Computed values

Compound & Symmetry & Case & Functional & Remark & E$_{site}$ (solute replacing Ir at the step edge) [eV] & Site energy E$_{site}$ of an impurity substituting for an outermost-layer Ir atom at the bottom of the step [eV] & Site energy of the solute adsorbed at the step, with a bulk reservoir for the extra iridium atom [eV] & Site energy of the solute adsorbed on the terrace, with a bulk reservoir for the extra iridium atom [eV] \\
\hline
Ir & Fm-3m & solute Cu on the (111) surface, unreconstructed, with the B step (close-packed, with a triangular microfacet), on the vicinal (332) surface with terraces 12.5 Å wide, one Cu per 8.1 Å of step, relative to Cu in place of a top-layer Ir atom in the terrace's middle & RPBE on rescaled PBEsol geometries & not checked against measurements & -0.42 & 0.42 & -0.31 & 0.16 \\